An H atom (neighbours In at 1.85 Å (which has 4 O), Ga at 2.07 Å (4 O); nearest O at 2.63 and 2.65 Å) at an O vacancy holding one H (charge +1; as H on metal; the missing O was bonded to 2 In and 2 Ga; nearest metals Ga at 2.1 Å, In at 2.2 Å, Ga at 2.4 Å, In at 2.9 Å and In at 3.4 Å) in amorphous In-Ga-O with In:Ga = 1:1 was studied in LAK on r²SCAN geometries (remark: such values missed their lab check, which had only other elements; a learned potential made the glass; the structure isn't a minimum in HSE06), where its ²H C_Q equals 0.046 MHz and its asymmetry η_Q of the quadrupole coupling tensor equals 0.25.
an O vacancy with added H and OH near the interface of SiO2 on the polar faces of 4H-SiC (0.7 Å into the amorphous SiO2 from interface 2, the C face (000-1) of 4H-SiC against SiO2) was studied in hybrid DFT (HSE06) (remark: one site in one model; a lower structure may be missing; its depth differs with its charge; not checked against measurements), where its passivation reaction energy (negative if exothermic) exchanging atoms with H2 molecules and O2 molecules (Fermi level at mid-gap of 4H-SiC) equals -5.38 eV and its passivation reaction energy (negative if exothermic) from H2O (Fermi level at mid-gap of 4H-SiC) equals -2.77 eV.
one Pd adatom on pseudomorphic 2 ML Pd/W(110) was studied in RPBE (remark: the same calculation in r2SCAN+rVV10 missed its lab check on metal adatoms; the added element's arrangement is assumed), where its adsorption energy referenced to the isolated gas-phase atom (negative if bound) equals -2.393 eV.
A Ga atom (bonded to 4 O; 2.63 Å from the defect) at an O vacancy with one H 3.0 Å away (charge -1; as H on metal; the missing O was bonded to 3 Ga; the metals nearest to the vacant site are Ga at 1.5 Å, Ga at 1.8 Å, Ga at 2.3 Å, Ga at 3.2 Å and Ga at 3.5 Å) in amorphous Ga2O3 was studied in LAK on r²SCAN geometries (remark: such values missed their lab check; a learned potential made the glass; metals trap two of the electrons), where its NQCC C_Q for Ga-71 equals -18.1 MHz.
Within HSE06 ΔSCF on r²SCAN+rVV10 geometries, a C atom (in C4H10Ga; bonded to 2 H, C and Ga; C-C 1.53 Å, C-Ga 1.98 Å) of the adsorbed product of the step O-H* + GaEt3 → O-GaEt2* + C2H6 on In2O3(111) (bixbyite, hydroxylated, bridging OH: 3.4 nm⁻²) (adsorbate coverage of 0.56 per nm²) (remark: not checked against measurements; the product may have lower forms) is found to have a core-level C 1s binding-energy shift relative to C bonded to 2 H, C and Ga in gaseous GaEt3 of -1.21 eV.
Within r²SCAN ΔSCF on r²SCAN+rVV10 geometries, an F atom (in F3W; bonded to W, and to Si of the surface) of the adsorbed product of the step WF5* → WF4* + F* (earlier: WF6 dissociates at its bond to F) on bare β-Si3N4(0001) (coverage 0.67 per nm²) (remark: its lab check passed, but had no case like this; the surface is metastable, as it has a lower form; the product may have lower forms) is found to have a F 1s core-level binding energy (CLBE, from the surface's pre-adsorption vacuum level, aligned to one measured peak) of 692.21 eV.
Within hybrid DFT (HSE06), F on S's site next to N on S's site in 2H-MoS2 [P63/mmc] (2H polytype, at the measured lattice, charge 0, C3v symmetry, local vibrational mode: the 3rd highest of 3, mostly of atoms other than the defect's N and F, in a phonon gap) (remark: its lab check passed, but had no case like this) is found to have a harmonic frequency of 260 1/cm.
Al substituting for Mo at the coincidence interface of tetragonal MoSi2(110) with TiN(001) (substituting on the most compressed Mo site, one solute atom per 1.06 nm², matched at 6:12 surface cells, rotated by 1.7°, TiN strained by 2.7% and -3.8%) was studied in DFT (r2SCAN) (remark: not checked against measurements; an idealized interface, with no sites tried inside the TiN; a lower, rearranged form isn't counted), where its solute segregation energy, referenced to a substitutional site in bulk MoSi2 (negative values favour segregation) equals -0.49 eV.